H-saturated Si(100)-2×1 (two H per dimer, one on each Si), band of the bend of SiH bonded to three Si (8 modes per cell) at the reacting site after the step Si-H* + MoCl5 → Si-MoCl4* + HCl, 1.2 nm² per periodic cell | GGA-PBEsol (remark: not checked against measurements; the product may have lower forms) | IR intensity per cell from the dynamic dipole normal to the surface 1.0 km/mol
hydroxylated α-Al2O3(0001), with 15.3 bridging OH per nm², band of the rock of CH3 bonded to Si (mixed with the bend of OH bonded to two Al; the highest in wavenumber of 3 such; 3 modes per cell) at the reacting site before the step O-SiMe3* + AlMe3 → O-AlMe2* + SiMe4 (earlier: SiMe3(NMe2) binds at O-H and loses NMe2 as HNMe2), 1.4 nm² cell | rev-vdW-DF2 (remark: not checked against measurements) | IR intensity per cell from the dynamic dipole normal to the surface 30 km/mol
(101) surface of α-cristobalite SiO₂ with 4.9 Q³ silanols/nm², band of the bend of OH bonded to Hf and Si (the higher in wavenumber of 2 such; one mode per cell) at the reacting site after the step O-Hf(C5H5)(OH)2* + H2O → O-Hf(OH)3* + CpH (earlier: HfCp(NMe2)3 binds at O-H and loses NMe2 as HNMe2, then H2O replaces the grafted group's NMe2 with OH, releasing HNMe2 (twice)), 1.6 nm² per periodic cell | GGA-PBEsol (remark: not checked against measurements; the product may have lower forms; rough, from few k-points) | IR intensity per cell summed over both in-plane directions 180 km/mol
Ir(111), with a quarter layer of O in fcc hollows (2×2), band of the bend of CH bonded to two C, Ir and Pt (mixed with the C-C stretch of CH bonded to two C and Pt; C-C stretch of CH2 bonded to C and Ir; the highest in wavenumber of 4 such; one mode per cell) at the reacting site after the step Pt(MeCp)Me3 → C9H15Pt* + H* (Pt(MeCp)Me3 dissociates at a C-H bond of the ring's methyl), 1.0 nm² per periodic cell | r2SCAN+rVV10 (remark: not checked against measurements; the product may have lower forms) | IR intensity per cell from the dynamic dipole normal to the surface 1.4 km/mol
Si0.5Ge0.5(100), with OH on each dimer's Si and H on its Ge, on alternate sides of the row, band of the umbrella of CH3 bonded to Si (3 modes per cell) at the reacting site after the step O-H* + SiMe3(NMe2) → O-SiMe3* + HNMe2, 1.2 nm² cell | GGA-PBEsol (remark: not checked against measurements; one random arrangement of the alloy; the product may have lower forms; rough, from few k-points) | IR intensity per cell summed over both in-plane directions 180 km/mol
a-HfO₂ with 6.7 surface OH sites per nm², band of the O-H stretch of hydrogen-bonded OH bonded to two Hf (the lower in wavenumber of 2 such; one mode per cell) at the reacting site after the step O-H* + MoO2Cl2 → O-MoO2Cl* + HCl, 1.2 nm² per periodic cell | r2SCAN+rVV10 (remark: not checked against measurements; one small patch, and a learned potential made the glass; the product may have lower forms) | IR intensity per cell from the dynamic dipole normal to the surface 81 km/mol
bare Ru(0001), band of the rock of CH3 bonded to N (mixed with the antisymmetric N-C stretch of CH3 bonded to N; the 3rd highest in wavenumber of 3 such; 2 modes per cell) at the reacting site before the step NMe2* → NMe* + CH3* (earlier: NMe2 is adsorbed alone), 1.0 nm² cell | GGA-PBEsol (remark: not checked against measurements) | IR intensity per cell from the dynamic dipole normal to the surface 0.0 km/mol
bare Ge(100), with buckled dimers (p(2×2)), band of the umbrella of CH3 bonded to Si (3 modes per cell) at the reacting site after the step SiMe3(NMe2) → SiMe3* + NMe2*, 1.3 nm² cell | GGA-PBEsol (remark: not checked against measurements; the product may have lower forms; rough, from few k-points) | IR intensity per cell summed over both in-plane directions 230 km/mol
bare Mo(110), band of the Ti-Cl stretch of Cl bonded to Mo and Ti (one mode per cell) at the reacting site after the step TiCl3* → TiCl2* + Cl* (earlier: TiCl4 dissociates at its bond to Cl), 1.1 nm² cell | GGA-PBEsol (remark: not checked against measurements; the product may have lower forms) | IR intensity per cell from the dynamic dipole normal to the surface 1.8 km/mol
a-InGaZnO₄ with 6.9 surface OH sites per nm², band of the twist of SiH2 bonded to two O (one mode per cell) at the reacting site after the step O-SiH3* + H2O → O-SiH2(OH)* + H2 (earlier: SiH3(NiPr2) binds at O-H and loses NiPr2 as HNiPr2), 1.2 nm² per periodic cell | GGA-PBEsol (remark: not checked against measurements; one small patch, and a learned potential made the glass; the product may have lower forms; rough, from few k-points) | IR intensity per cell summed over both in-plane directions 9.4 km/mol
AlN(101̄0) passivated with one NH₂ group on every outermost Al and one H atom on every outermost N, band of the rock of NH2 bonded to Al and Mo (one mode per cell) at the reacting site after the step N-H* + MoO2Cl2 → N-MoO2Cl* + HCl, 0.9 nm² per periodic cell | r2SCAN+rVV10 (remark: not checked against measurements; the product may have lower forms; less sure, as it couples to atoms that were held) | IR intensity per cell from the dynamic dipole normal to the surface 0.2 km/mol
bare Al(111), band of the antisymmetric deformation of CH3 bonded to Si (6 modes per cell) at the reacting site after the step SiMe3(NMe2) → SiMe3* + NMe2*, 1.1 nm² cell | GGA-PBEsol (remark: not checked against measurements; the product may have lower forms) | IR intensity per cell from the dynamic dipole normal to the surface 3.9 km/mol
zinc-blende ZnS(110), with one H2S for each top Zn, a third of them split into SH and H, band of the torsion of SH bonded to Zn (mixed with the torsion of SH2 bonded to Zn; one mode per cell) at the reacting site before the step S-H* + HfCl4 → S-HfCl3* + HCl, 1.2 nm² cell | GGA-PBEsol (remark: not checked against measurements; less sure, as it couples to atoms that were held; rough, from few k-points) | IR intensity per cell summed over both in-plane directions 12 km/mol
bare SnO₂(110) in the rutile structure, band of the Sn-O stretch of O bonded to Hf and two Sn (mixed with the skeletal bend at Hf bonded to three Cl and three O; skeletal bend at Sn bonded to six O; one mode per cell) at the reacting site after the step HfCl4 → HfCl3* + Cl*, 1.3 nm² per periodic cell | GGA-PBEsol (remark: not checked against measurements; the product may have lower forms; less sure, as it couples to atoms that were held) | IR intensity per cell from the dynamic dipole normal to the surface 28 km/mol
uncovered InP(110), band of the torsion of CH3 bonded to N (mixed with the skeletal bend at N bonded to two C and In; skeletal bend at In bonded to N and three P; one mode per cell) at the reacting site after the step SiMe3(NMe2) → SiMe3* + NMe2*, 1.5 nm² per periodic cell | GGA-PBEsol (remark: not checked against measurements; the product may have lower forms; rough, from few k-points) | IR intensity per cell summed over both in-plane directions 1.9 km/mol
hydroxylated hexagonal La2O3(0001), with 10.0 OH per nm², band of the bend of OH bonded to three La (the highest in wavenumber of 4 such; one mode per cell) at the reacting site after the step O-H* + O-HfCl3* → (O)2HfCl2* + HCl (earlier: HfCl4 binds at O-H and loses Cl as HCl), 1.2 nm² cell | rev-vdW-DF2 (remark: not checked against measurements; one of several forms of this termination; the product may have lower forms) | IR intensity per cell from the dynamic dipole normal to the surface 0.8 km/mol
β-Si₃N₄(0001) with 6.0 NH₂/nm² and 6.0 NH/nm², band of the bend of NH bonded to two Si (one mode per cell) at the reacting site after the step N-HfCl(NH2)2* + NH3 → N-Hf(NH2)3* + HCl (earlier: HfCl4 binds at N-H and loses Cl as HCl, then NH3 replaces the grafted group's Cl with NH2, releasing HCl (twice)), 1.5 nm² per periodic cell | rev-vdW-DF2 (remark: not checked against measurements; the product may have lower forms) | IR intensity per cell from the dynamic dipole normal to the surface 0.5 km/mol